DFT results

Crystal  Symmetry  System  Method  Remark  Result
Fe5Ni6Cu  Cmmm  -  r²SCAN  -  density of electronic states g(E) within roughly 0.4 eV on either side of the Fermi level 0.617 states/eV per atom; spin polarisation near the Fermi level -56.20 %; maximum local spin moment 3.120 Bohr magnetons
TiZrSi  P4/nmm  -  GGA-PBEsol  without LO-TO splitting  maximum zone-center phonon frequency (no LO-TO splitting) 357 cm⁻¹
Au4Pd5Mg4  P-1  -  GGA-PBEsol  -  density of electronic states g(E) within roughly 0.4 eV on either side of the Fermi level 0.354 states/eV per atom
SrScHfPt2  I-4m2  (100) surface, 9.1 Å film  optB86b-vdW  -  density of electronic states g(E) within roughly 0.2 eV on either side of the Fermi level 1.129 states/eV per atom
AlInMg  I4mm  neutral aluminum vacancy, 27-site supercell, all Δμ = 0 relative to the elemental phases  HSE  doubtful: it includes the strain energy of another functional's geometry  defect formation energy 0.07 eV
PtLu2  Pnma  (010) face, 4.6 Å thin film  GGA-PBEsol  -  vacuum work function 2.90 eV
CrSi  P4/nmm  (110) face, 10.6 Å thin film  HSE  doubtful: it includes the strain energy of another functional's geometry  surface energy 2.11 J m-2
Mn4N3  I4/mmm  copper replacing manganese (5-fold site), site fraction 1/20  r²SCAN  -  a-axis lattice constant 4.167 Å; c-axis length 8.131 Å; mean dopant-site bond length (CN = 5) 2.240 Å; volume change per atom -0.123 %